When VO₂(IO₃) (Cc) is calculated with r²SCAN+rVV10, the V–O nearest-neighbor distance is 1.59 Å and the I–O nearest-neighbor distance is 1.76 Å. When C₅H₆OS (P2₁/c) is calculated with r²SCAN+rVV10, the C–H nearest-neighbor distance is 1.08 Å, the C–O nearest-neighbor distance is 1.34 Å and the C–S nearest-neighbor distance is 1.72 Å. When BaAg₂SnTeS₃ (P1) is calculated with r²SCAN+rVV10, the Sn–S nearest-neighbor distance is 2.40 Å, the Ag–S nearest-neighbor distance is 2.44 Å, the Ag–Te nearest-neighbor distance is 2.67 Å and the Ba–S nearest-neighbor distance is 3.28 Å. When Hf₃Ti₂In intermetallic (Cmmm) is calculated with r2SCAN meta-GGA, the Hf–Ti nearest-neighbor distance is 2.93 Å and the Hf–In nearest-neighbor distance is 3.01 Å. When Sr2ZnIn7 (P-4m2) is calculated with r2SCAN meta-GGA, the shortest In–In distance is 2.79 Å, the Zn–In nearest-neighbor distance is 2.86 Å and the Sr–In nearest-neighbor distance is 3.63 Å. We ran r2SCAN meta-GGA on TiS2 (I4/m) and found that its Ti–S nearest-neighbor distance is 2.37 Å. We ran r2SCAN meta-GGA on MgAg5Ga (P4/mmm) and found that its Ag–Ga nearest-neighbor distance is 2.63 Å, its shortest Ag–Ag distance is 2.90 Å and its Mg–Ag nearest-neighbor distance is 2.90 Å. When the strontium nickel rhodium arsenide SrNiRhAs₂ (I4̄m2) is calculated with r2SCAN meta-GGA, the Ni–As nearest-neighbor distance is 2.40 Å, the Rh–As nearest-neighbor distance is 2.40 Å and the Sr–As nearest-neighbor distance is 3.33 Å. We ran r2SCAN meta-GGA on RbRh4O8 (C2/m) and found that its Rh–O nearest-neighbor distance is 1.94 Å and its Rb–O nearest-neighbor distance is 2.97 Å. When Ir₃ZnGa₂ intermetallic (P4/mmm) is calculated with r2SCAN meta-GGA, the Ir–Ga nearest-neighbor distance is 2.57 Å and the Ir–Zn nearest-neighbor distance is 2.63 Å. When the yttrium manganese aluminum oxide YMn₃Al₄O₁₂ (Im3̄) is calculated with r²SCAN+U, the Al–O nearest-neighbor distance is 1.90 Å, the Mn–O nearest-neighbor distance is 1.92 Å and the Y–O nearest-neighbor distance is 2.53 Å. We ran r2SCAN meta-GGA on Ti5Zn3 (P4/mmm) and found that its Ti–Zn nearest-neighbor distance is 2.75 Å. When Y3Mg3PtSi2 (P-62m) is calculated with r2SCAN meta-GGA, the Mg–Pt nearest-neighbor distance is 2.74 Å, the Mg–Si nearest-neighbor distance is 2.81 Å and the Y–Pt nearest-neighbor distance is 3.00 Å. When SrRuIrSn₂ intermetallic (P4/nmm) is calculated with r2SCAN meta-GGA, the Ru–Sn nearest-neighbor distance is 2.63 Å, the Ir–Sn nearest-neighbor distance is 2.66 Å and the Sr–Ru nearest-neighbor distance is 3.39 Å. We ran r2SCAN meta-GGA on CaZnIn₅ intermetallic (P4/mmm) and found that its Zn–In nearest-neighbor distance is 2.86 Å, its shortest In–In distance is 3.09 Å and its Ca–In nearest-neighbor distance is 3.28 Å. When the cesium mercury niobium chloride Cs₂HgNbCl₆ (C2/m) is calculated with r²SCAN+rVV10, the Nb–Cl nearest-neighbor distance is 2.42 Å, the Hg–Cl nearest-neighbor distance is 3.47 Å and the Cs–Cl nearest-neighbor distance is 3.54 Å. We ran r2SCAN meta-GGA on the sodium ruthenium oxide Na₅RuO₅ (C2/m) and found that its Ru–O nearest-neighbor distance is 1.94 Å and its Na–O nearest-neighbor distance is 2.19 Å. When Ba₂ZnSn₂ intermetallic (C2/m) is calculated with r2SCAN meta-GGA, the Zn–Sn nearest-neighbor distance is 2.82 Å, the Ba–Sn nearest-neighbor distance is 3.50 Å and the Ba–Zn nearest-neighbor distance is 3.50 Å. We ran r2SCAN meta-GGA on the lanthanum zinc oxide La₄Zn₃O₉ (Pnma) and found that its Zn–O nearest-neighbor distance is 1.92 Å and its La–O nearest-neighbor distance is 2.32 Å. When Hf₅Ru₄Au intermetallic (P4/mmm) is calculated with r2SCAN meta-GGA, the Hf–Ru nearest-neighbor distance is 2.79 Å and the Hf–Au nearest-neighbor distance is 2.96 Å. We ran r²SCAN+U+rVV10 on the potassium mercury iron chloride KHg₂FeCl₈ (P1̄) and found that its Fe–Cl nearest-neighbor distance is 2.32 Å, its Hg–Cl nearest-neighbor distance is 2.43 Å and its K–Cl nearest-neighbor distance is 3.05 Å. When the titanium tin bismuth nitride Ti₄SnBiN₂ (P6̄m2) is calculated with r2SCAN meta-GGA, the Ti–N nearest-neighbor distance is 2.11 Å, the Ti–Sn nearest-neighbor distance is 2.96 Å and the Ti–Bi nearest-neighbor distance is 2.98 Å. When the vanadium manganese boride VMnB₄ (I4̄m2) is calculated with r2SCAN meta-GGA, the shortest B–B distance is 1.73 Å, the Mn–B nearest-neighbor distance is 2.29 Å and the V–B nearest-neighbor distance is 2.29 Å. We ran r2SCAN meta-GGA on Ca₂Zn₃Al intermetallic (Fmmm) and found that its shortest Zn–Zn distance is 2.59 Å, its Zn–Al nearest-neighbor distance is 2.60 Å and its Ca–Zn nearest-neighbor distance is 3.17 Å.